First-principles data

Task: estimate the DFT-LDA result for a (110) slab of Sc2InN3 in I4/mmm (slab thickness = 9.2 Å).
Answer: E_vac − E_VBM 4.28 eV

Task: estimate the DFT (PBE) result for a (010) slab of B2NAs in C2/m (slab thickness = 6.5 Å).
Answer: E_vac − E_VBM 5.03 eV

Q: What does DFT (PBE) give for the (10-11) surface of Ni2Cu3 in R-3m (8.6 Å film)?
A: The vacuum work function is 4.68 eV.

Experimentally, SiO2 (phase not stated) has a mean surface energy of 0.287 J/m² (surface free energy in vacuo).
Task: estimate the DFT (PBEsol) result for a (100) slab of alpha-cristobalite SiO2 (slab thickness = 5.0 Å).
Answer: surface energy 0.67 J m-2

Q: What does r2SCAN+rVV10 give for neutral antisite Sb on the Ge sublattice in GeBiSbS4 in R3m (28-atom simulation cell)?
A: The calculated largest gap near EF is 0.327 eV and the calculated E_gap (HOMO-LUMO) is 0.000 eV.

Q: What does DFT (PBE) give for the (0001) surface of hcp Mg in P63/mmc (15.5 Å film)?
A: The D(E) averaged from about 0.2 eV below to about 0.2 eV above EF is 0.420 states/eV per atom.

Task: estimate the r2SCAN+rVV10 result for a 2D form of ordered YBiSe1.5Te1.5 in Cm (2-layer slab).
Answer: calculated bandgap 0.23 eV

Task: estimate the DFT (PBEsol) result for Ti-site Zr in TiN (dopant: Zr, 25%).
Answer: a 4.316 Å, average of the 6 shortest interatomic distances from the doping site 2.158 Å and volumetric strain based on volume per atom 8.035 %